ordered AlAs0.5Sb0.5(11-20) slab (P3m1), 10.4 Å thick film by vdW-DF3-opt1 => CBM depth below vacuum 4.03 eV
Bi1 La2 N1(100) slab (P4/nmm), 11.9 Å thick film by PET-OMat-S (machine-learned potential) => surface energy per unit area 0.70 J/m2
Ag3 Hf1 (P4/nmm), neutral V(Hf), Hf-rich environment, 32 atoms per supercell by MACE-MPA-0 (machine-learned potential) => defect formation energy 2.77 eV
hexagonal perovskite BaNiO3(11-20) slab, 8.4 Å thick film by GGA-PBEsol => CBM depth below vacuum 4.38 eV
CuO (P42/mmc), Ag substituting for Cu, 1 in 16 by r2SCAN+SOC => average DOS within approximately ±0.4 eV of the Fermi level 0.538 states/eV per atom
Mo2 N4 Ta1 W1 (C2), neutral C(i), 24-atom supercell, referenced to the pure elements by r²SCAN (remark: doubtful) => defect formation energy 3.37 eV
C2 Ga1 Mg1 V4 (P-6m2), neutral Vac(C), 32 atoms/cell by BEEF-vdW => average DOS within approximately ±0.4 eV of the Fermi level 0.784 states/eV per atom
Cu1 Mg5, (10-10) slab, t_film ≈ 9 Å, surface ∥ parent {11-20}_hex by GGA-PBEsol => average DOS within approximately ±0.2 eV of the Fermi level 0.459 states/eV per atom
Ag2 As1 S4 Tl1(001) slab (I222), 12.1 Å thick film by HSE => calculated smallest direct gap 2.648 eV
ordered W0.5Mo0.5Rh (Pmm2), neutral V(W), 32 atoms/cell by r²SCAN => average DOS within approximately ±0.4 eV of the Fermi level 0.820 states/eV per atom
As1 Cu3 S4 (P-43m), Nb(Cu), sublattice concentration 1/12 by LDA (remark: doubtful: the average over energy may be far from the value at the Fermi level itself, and can even change the other way) => average DOS within approximately ±0.4 eV of the Fermi level 0.332 states/eV per atom
Ti6N5 (C2/m), (110) surface, 8.5 Å film by HISS => calculated VBM–CBM gap 0.00 eV
O3 Ti1 Zn1(001) slab (P-1), 10.0 Å thick film by optB86b-vdW => ionization potential 7.48 eV
S2 Zr1 (C2/m), neutral S(Zr) (site 2 of 2), S-rich environment, 36 atoms per supercell by r²SCAN => defect formation energy 1.87 eV
Fe2 Mn1 Ni3(101) slab (P4/mmm), 7.2 Å thick film by GGA-PBEsol (remark: doubtful) => magnetic moment 1.39 μB/atom
Ag2SnSSe2 (Cmc21), (010) surface, 7.2 Å film by GGA-PBEsol => ionization potential 5.37 eV
Co6Pd (I4/mmm), (100) surface, 3.8 Å film by r²SCAN => electron work function 4.26 eV
Ca6Au5Cu (C2/m), neutral Cu-on-Ca antisite (next to 6 Au and 2 Cu), 36-atom cell, from the pure elements by GGA-PBEsol => defect formation energy 1.28 eV
Ge1 Ni1 Zr1 (P6_3mc) by SevenNet-0 (machine-learned potential) => volume per atom 16.1 Å³/atom
SrMg2PtSi (I4mm), (100) surface, 6.6 Å film by r2SCAN+D3(BJ) => electron work function 3.55 eV
Pu1 Te1 (Fm-3m) by GGA-PBEsol => average DOS within approximately ±0.4 eV of the Fermi level 3.406 states/eV per atom, degree of spin polarisation around E_F 92.98 %, largest local magnetic moment (spin contribution) 5.234 Bohr magnetons
Ac1 As1 O1 Zn1(100) slab (P4/nmm), 8.3 Å thick film by mTASK => ionization potential 3.33 eV
C4 Ru1 Sr3(010) slab (C2/m), 3.7 Å thick film by r2SCAN+SOC => ionization potential 1.99 eV
Ti2AlC MAX phase, Ca(Ti), sublattice concentration 1/16 by PET-OMat-S (machine-learned potential) => ΔE_sub 3.20 eV
Al6 Fe1 Ge2(10-10) slab (P-62m), 11.7 Å thick film by HSE12 (remark: doubtful: it includes the strain energy of another functional's geometry) => surface energy per unit area 0.69 J/m2
Pd1 S8 Ti4 (I-4m2) by r²SCAN => calculated VBM–CBM gap 0.00 eV
Se1 Sn1 (I4/mmm), Br(Se), sublattice concentration 1/18 by r²SCAN => lattice parameter along the a axis 4.259 Å, unit-cell edge length c 13.00 Å, average distance from the impurity site to the 5 nearest atoms 3.141 Å, change in average atomic volume -0.863 %
Ag1 Al1 Y1 (P31m), Ni(Ag) (next to 6 Al and 3 Y), sublattice concentration 1/9 by HSE (remark: doubtful: it includes the strain energy of another functional's geometry) => ΔE_sub -0.75 eV
Nb1 Re1 Se8 W2 (Imm2), neutral V(Se) (site 2 of 4), 24-atom supercell, referenced to the pure elements by rVV10 => defect formation energy 2.67 eV
Cr1 Zn1 Zr2(110) slab (P4/mmm), 11.5 Å thick film by GGA-PBEsol => electron work function 4.17 eV
Ga5 In1 Sb6 (P-4m2) by HSE => calculated widest gap in the density of states around E_F 0.596 eV, calculated E_gap (HOMO-LUMO) 0.596 eV
F6 Hg1 Na1 Rb2 (I4/m) by GGA-PBEsol (remark: without LO-TO splitting) => highest optical phonon frequency at Γ 433 1/cm